Computed values

Compound  Space group  Theory  C K-edge XLD [Mb]  BSE core-exciton binding energy of the first C K-edge peak [eV]
CHOF3  Cmc21  BSE on r2SCAN  29.20  5.2